{"formula": "Al_6 on a bare (110)-oriented rutile TiO2 substrate", "case": "lowest total energy among the structures sampled, no cluster-surface reaction", "xc": "DFT-PBEsol", "remark": "the same calculation in r2SCAN+rVV10 missed its lab check; an atom lies within the surface; a much lower form counts as reacted only by a slightly stretched bond; includes the cost of raising sunken adatoms to the surface; includes a change of depth between the clusters; the intact adatom is only metastable; rests on an intact structure that is metastable against reacting with the surface; the program warned about an electronic state; depends on the slab's thickness", "energy cost of splitting off one atom as an isolated adatom [eV]": -4.73}
{"formula": "aluminium nitride (AlN)", "case": "defect pair of a nitrogen vacancy and a substitutional oxygen impurity at the nitrogen site (V_N–O_N), charge -2, Cs symmetry, atom: the defect's O, with 3 Al as neighbours", "xc": "HSE06 at r2SCAN's lattice", "Einstein frequency along the stiffest axis (all other atoms fixed) [1/cm]": 626}
{"formula": "cubic boron nitride", "case": "defect pair of a nitrogen vacancy and a substitutional carbon impurity at the nitrogen site (V_N–C_N), net charge -1, electron spin 1/2, roughly Cs local symmetry", "xc": "r2SCAN on HSE06 geometries", "total net spin on boron atoms [electrons]": 0.86, "total net spin on carbon atoms [electrons]": 0.00, "total net spin on nitrogen atoms [electrons]": 0.14}
{"formula": "a single Ir adatom on Au(111)", "xc": "transition-state theory on r2SCAN+rVV10", "remark": "this method missed its lab check on barriers; functionals disagree on its spin; only a scale, as the barrier is under 3 kT", "rate constant k_hop(250 °C) per path, easiest direction [s⁻¹]": 1.7e+11, "rate constant k_hop(400 °C) per path, easiest direction [s⁻¹]": 3.1e+11}
{"formula": "copper (Cu)", "sg": "Fm-3m", "case": "ordered alloy with Pd substituting for 1 of 16 Cu atoms, neutral Cu15Pd cell with Im-3m symmetry, [110] tension, lateral contraction and shears free to relax", "xc": "DFT-r2SCAN", "volume change at 10% tensile strain [%]": 1.5}
{"formula": "MgF2(110)", "case": "reaction Mg(dmae)2* → Mg vacancy + Mg(dmae)2(g) (dmae = 2-dimethylaminoethoxide) at a top Mg atom (originally bonded to 5 F), 1.58 nm² cell", "xc": "HSE06-D3(BJ)//r2SCAN+rVV10", "remark": "not checked against measurements; a state may be metastable", "desorption energy of the volatile etch product [eV]": 6.26}
{"formula": "amorphous In-Ga-Zn oxide (In:Ga:Zn = 2:3:1)", "case": "Zn atom (bonded to 4 O; 2.24 Å from the defect) at an O vacancy (charge +2; the missing O was bonded to 1 In, 2 Ga and 1 Zn; nearest metals Zn at 2.2 Å, Ga at 2.3 Å, Ga at 2.3 Å, In at 2.5 Å and Ga at 3.3 Å)", "xc": "LAK on r2SCAN geometries", "remark": "such values missed their lab check; a learned potential made the glass; includes a lasting rearrangement of the glass", "⁶⁷Zn NQCC (C_Q) [MHz]": 25.4}
{"formula": "molybdenum (Mo)", "sg": "Im-3m", "case": "substitutional Mn-Mn pair on Mo sites, 108-site supercell, 2.78 Å apart, on lattice sites 2.73 Å apart, sharing no host neighbours, parallel moments", "xc": "DFT-r2SCAN", "remark": "not checked against measurements; the functionals find different magnetic states; this functional magnetizes the host in some of these cells, perhaps spuriously", "energy cost of switching to antiparallel (antiferromagnetic) alignment of the moments [eV]": 0.114}